Computed values

According to DFT (PBEsol), Ga2Sc8LuYN12 (C2/m) has a cell volume per atom of 11.4 Å^3/atom.